Computed values

When a surface Ir atom (bonded to 9 Ir, and to C of the adsorbate; 1.0 Å below the adsorbate-free surface's top heavy atom) beside intact adsorbed CF2 on Ir(111), with a quarter layer of O in fcc hollows (2×2) (coverage 0.98 per nm²) is calculated with r²SCAN+rVV10 (remark: at best metastable, as a reacted form is lower), the shortest bond length Ir-Ir is 2.72 Å, the longest bond length Ir-Ir is 2.88 Å and the bond length Ir-C (to the adsorbate) is 1.87 Å.